First-principles data

monoclinic-phase HfO2(-111) without adsorbates, one impact of a neutral 50 eV Ar atom, incident along the normal, aimed at a point 0.1 Å from the highest Hf atom, on a line that passes 1.69 Å from O at the top and 0.10 Å from Hf 0.9 Å below the top, slab at 0 K, at the moment of the greatest force on the projectile / PBEsol on r²SCAN geometries (remark: not checked against measurements; the pseudopotentials make the closest collision's repulsion too high; one trajectory, not a mean) / E_pot − E_pot(slab at rest, projectile at ∞): 40.24 eV
a-InGaZnO4 at a low density of 5.24 g/cm³, In atom (bonded to 5 O; 3.76 Å from the defect) at an O vacancy holding one H (charge -1; as H on metal; the missing O was bonded to 1 Ga and 2 Zn; nearest metals Zn at 1.6 Å, Ga at 1.7 Å, Zn at 2.1 Å, Zn at 2.8 Å and Zn at 3.7 Å) / r2SCAN meta-GGA (remark: such values missed their lab check, which had only other elements; a learned potential made the glass; it may ionize in a larger cell; metals trap two of the electrons, and in HSE06 such forms are almost never as stable as charge +1) / ¹¹⁵In nuclear quadrupole coupling constant (C_Q): -199 MHz / electric-field-gradient (EFG) asymmetry η: 0.41
amorphous gallium zinc oxide with an atomic Ga:Zn ratio of 1:2, O atom (of a hydroxyl; neighbours Zn at 2.00 Å (which has 4 O), Zn at 2.06 Å (4 O), Zn at 2.08 Å (4 O); H at 0.970 Å; 0.97 Å from the defect) at interstitial H (charge -1; as a hydroxyl; nearest metals Zn at 2.4 Å, Ga at 2.5 Å, Zn at 2.5 Å, Zn at 2.5 Å and Ga at 3.0 Å) / LAK ΔSCF on r²SCAN geometries (remark: a learned potential made the glass; metals trap two of the electrons, and in HSE06 such forms are almost never as stable as charge +1; without the cell's charged background, about 0.2 eV higher per unit of positive charge) / E_B(O 1s) − ⟨E_B(O 1s, defect-free film)⟩: 1.68 eV
hydroxylated α-Al2O3(0001) (15.3 bridging OH per nm²) with adsorbed Mo(C6H6)2, coverage 0.73 per nm², intact / HSE06-D3//r²SCAN+rVV10 (remark: not checked against measurements) / adsorption energy, negative when adsorption is favourable: -0.96 eV
amorphous gallium zinc oxide with an atomic Ga:Zn ratio of 1:1, Ga atom (bonded to 4 O; 3.69 Å from the defect) at an O vacancy holding two H (charge 0; as two H on metals; the missing O was bonded to 2 Ga and 1 Zn; nearest metals Ga at 1.8 Å, Zn at 1.9 Å, Ga at 2.2 Å, Zn at 3.2 Å and Ga at 3.2 Å) / LAK on r²SCAN geometries (remark: such values missed their lab check; a learned potential made the glass) / quadrupole interaction constant C_Q of the ⁷¹Ga nucleus: -11.5 MHz
HfF4(100) surface with one added formula unit of HfF4, reaction Hf(acac)2* + F* + Sn(acac)2(g) → Hf(acac)3* + SnF(acac)(g) at the added Hf atom (originally bonded to 6 F), 1.52 nm² cell / RPBE//r²SCAN+rVV10 (remark: not checked against measurements; a state may be metastable; crowded by its periodic images) / ΔE of ligand uptake: 0.66 eV
reaction Ru(Me-amd)(CO)* → Ru(CO)* + Me-amd* on Ru(10-15), Me-amd: N,N'-dimethylacetamidinate / r²SCAN+rVV10//rev-vdW-DF2 (remark: this method puts whole depositions too far uphill) / reaction energy with each species adsorbed separately: -0.31 eV
a-MgAl2O4, reaction Mg-O + H2O → Mg-OH + H-O of one molecule with one Mg-O bond, at one 2.05 Å bond picked as typical, with the attacked Mg bonded to 5 O, and the leaving O to 3 Al and 1 Mg at angles of 96°, 111° and 114° to the bond / r²SCAN on r²SCAN+rVV10 geometries (remark: the same calculation in r2SCAN+rVV10 missed its lab check on reaction energies; a learned potential made the glass; other bonds change too; the search is unsure in glasses with a metal; the attacked bond doesn't fully break) / ΔE_rxn (vs. free molecule + empty glass, negative = favourable): 0.84 eV
methyl-functionalized amorphous SiO2 (model of SiOCH) with 2.8 Si-CH3/nm² and 1.4 OH/nm², reaction Ru(tmm)(CO)3 → Ru(tmm)(CO)2* + CO (Ru(tmm)(CO)3 = tricarbonyl(trimethylenemethane)ruthenium) at a full inhibitor layer of (dimethylamino)dimethyl(octyl)silane (bound by SiMe2(nOct)(NMe2) + H* → SiC10H23* + C2H7N; 0.7 per nm²), 1.45 nm² cell / HSE06-D3(BJ)//r²SCAN+rVV10 (remark: not checked against measurements; one patch of a glass that a learned potential made; the slab may have a lower form) / E_TS relative to the separated reactants: 1.42 eV / E_a from the adsorbed state: 2.00 eV / E_TS(inhibited) − E_TS(uninhibited), each at its best site: 0.26 eV / reaction energy before product desorption, relative to the separated reactants: 1.07 eV / ΔE, separated reactants → separated products: 1.30 eV
clean Cu(111) surface, reaction [C4H9O3P]H* + Hf(MeCp)2Me(OMe) → [C4H9O3P]Hf(MeCp)2(OMe)* + CH4 (Hf(MeCp)2Me(OMe) = methoxo(methyl)bis(methylcyclopentadienyl)hafnium) at a full inhibitor layer of butylphosphonic acid (bound by BuPO3H2 → PC4H10O3* + ½ H2; 5.4 per nm²), less one molecule per cell,, 1.48 nm² cell, gas at 10 Pa / transition-state theory on r²SCAN+rVV10 (remark: not checked against measurements; the reference layer relaxed to a lower form; with estimated vibrations) / base-10 logarithm of the per-site net rate in s⁻¹ at 150 °C, assuming no competing reactions: -21.9 / base-10 logarithm of the per-site net rate in s⁻¹ at 250 °C, assuming no competing reactions: -18.4 / base-10 logarithm of the per-site net rate in s⁻¹ at 350 °C, assuming no competing reactions: -16.0
diamond cubic Si in Fd-3m, Pt on Si's site next to interstitial H, charge +1, Cs symmetry, local vibrational mode: the 2nd highest of 2, mainly a stretch of Si-H / r2SCAN meta-GGA (remark: the structure may be metastable in r2SCAN; may depend on the cell's size and k-points) / harmonic frequency shift on replacing the defect's hydrogen with deuterium: -247.3 cm-1 / H/D wavenumber ratio in the harmonic approximation on deuteration of the defect: 1.373 / ²⁸Si→³⁰Si isotope shift of the harmonic frequency for one Si atom 1.77 Å from the defect's H: -1.2 cm-1
formation of SiHCl* and an adsorbed hydrogen atom from SiH2Cl* on silicon-terminated C49-type TiSi2(021) (Miller indices for a < c < b) / harmonic transition-state theory on RPBE//rev-vdW-DF2 (remark: the barrier may be too low, as DFT didn't follow the whole path) / log10(k_1/s⁻¹), forward step, T = 200 °C: 7.5 / log10(k_1/s⁻¹), forward step, T = 300 °C: 8.5 / log10(k_1/s⁻¹), forward step, T = 400 °C: 9.2 / log10(k_rev/s⁻¹) at 300 °C, per site at unit coverages: 6.5
gas-phase reaction NiI2 + SiH4 → NiHI + SiH3I / PBE0-D3(BJ) (remark: not checked against measurements) / ΔH_rxn at 298 K: 91.6 kJ/mol / entropy of reaction at 298 K and 1 bar: 35 J/(mol K)
polar orthorhombic (Pca21) ZrO2 with Ba on 3.12% of the cation sites and compensating vacancies on 1.56% of the O sites, (001) film at 0% biaxial strain, one quasi-random Zr31BaO63 cell, uniform polarization reversal with oxygen crossing the cation planes, through Pbcm / HSE06 on r²SCAN+rVV10 geometries (remark: not checked against measurements) / polarization reversal barrier: 158.2 meV per formula unit
ionizing collision of an electron with a free CHCl molecule producing CCl + H⁺ + 2e / B2GP-PLYP-D3(BJ)//ωB97X-D3(BJ) (remark: this method's mean absolute error is over its lab check's limit; a ground state's spin is unsure) / 0 K thermochemical threshold energy: 16.83 eV
organosilicate glass (SiCOH) with CH3/Si = 2/3 (Si27C18O45H54 model), one NH3 molecule, at one cell's lowest site, centred 2.44 Å from the nearest atom of the undisturbed glass, closest contact H to H 2.39 Å, at rest / r²SCAN+rVV10 (remark: the glass is a bond-switching model) / 7th largest harmonic wavenumber of the guest species with the host immobilized: 320 cm-1 / 8th largest harmonic wavenumber of the guest species with the host immobilized: 230 cm-1 / 9th largest harmonic wavenumber of the guest species with the host immobilized: 160 cm-1 / 10th largest harmonic wavenumber of the guest species with the host immobilized: 130 cm-1 / 11th largest harmonic wavenumber of the guest species with the host immobilized: 100 cm-1 / 12th largest harmonic wavenumber of the guest species with the host immobilized: 70 cm-1
amorphous indium zinc oxide with an atomic In:Zn ratio of 1:1, O atom (bonded to 3 In and 1 Zn; 2.37 Å from the defect) at an O vacancy holding one H (charge -1; as H on metal; the missing O was bonded to 3 In and 1 Zn; nearest metals In at 1.7 Å, In at 2.3 Å, In at 2.5 Å, In at 2.5 Å and Zn at 3.5 Å) / HSE06 on r²SCAN geometries (remark: such values missed their lab check; a learned potential made the glass; it may ionize in a larger cell; metals trap two of the electrons, and in HSE06 such forms are almost never as stable as charge +1) / ¹⁷O quadrupolar coupling constant C_Q: -2.81 MHz
thermal ALD of Mo on Mo(321) from Mo(N(CH3)2)4, then H2O, doses: 10 Pa for 2 s then 100 Pa for 10 s, with 5 s purges / a mean-field microkinetic model on r²SCAN+rVV10//rev-vdW-DF2 (worse than guessing on published processes) (remark: this model missed its lab check; every site acts as a step edge in the model; the model has no sink for the precursor's carbon, so any that stays limits growth; no sign that the precursor is stable; saturation is unsure, as dense layers rebuild the surface) / ALD window upper limit (scan range 50–400 °C): 400 °C
reaction TiCpCl3* + H* → TiCpCl2* + HCl* on Al-terminated Al3Ti(110) / RPBE//rev-vdW-DF2 (remark: only an estimate, as no saddle converged) / E_a relative to separately adsorbed reactants: 1.05 eV
(2,4-dimethylpentadienyl)(ethylcyclopentadienyl)ruthenium adsorbed on TiN(111), with a full layer of O in the places of the next N, and H on one O in three, coverage 1.08 per nm², intact / r²SCAN+rVV10 (remark: an idealized termination) / nearest nonbonded approach of adsorbate Ru to surface H: 2.65 Å / largest Ru-C bond length change upon adsorption: -0.039 Å
atomic Br adsorbed on Mo/Si-terminated tetragonal MoSi2(110) / detailed balance with unit sticking on r²SCAN+rVV10//rev-vdW-DF2 (remark: the same calculation in rev-vdW-DF2 missed its lab check on binding energies) / log10(k_des/s⁻¹) at 200 °C: -21.4 / log10(k_des/s⁻¹) at 300 °C: -15.3 / log10(k_des/s⁻¹) at 400 °C: -11.0
electron-induced cleavage of a free TiCl4(AsH3) molecule into neutral TiCl4, the AsH3⁺ fragment ion and 2 outgoing electrons / B2GP-PLYP-D3(BJ)//ωB97X-D3(BJ) (remark: not checked against measurements) / 0 K thermochemical threshold energy: 9.81 eV
beta-silicon nitride, complex formed by Hf substituting for Si and Mg substituting for Si (Hf(Si)–Mg(Si)), charge -2, C1 but nearly Cs symmetry, local vibrational mode: the 2nd highest of 4, mostly of atoms other than the defect's Mg / r2SCAN meta-GGA / harmonic vibrational frequency: 1202 cm-1
isolated Ta⁰–Re⁰ atom pair, lowest electronic state found, relative to the separate atoms / scalar-relativistic LDA (remark: not checked against measurements; lacks spin-orbit coupling, which matters here) / pair interaction energy at an interatomic distance of 1.1 Å: 151.7 eV / pair interaction energy at an interatomic distance of 1.2 Å: 87.86 eV / pair interaction energy at an interatomic distance of 1.3 Å: 49.01 eV / pair interaction energy at an interatomic distance of 1.4 Å: 25.22 eV / pair interaction energy at an interatomic distance of 1.5 Å: 10.75 eV / pair interaction energy at an interatomic distance of 1.6 Å: 2.144 eV